Simulation summary

[HSE06] Cd4Se3S in Pmn21: computed band gap = 1.7 eV
[DD-RSH-CAM with spin-orbit coupling] Cd2HgSe2S in Cmc2_1: computed band gap = 1.5 eV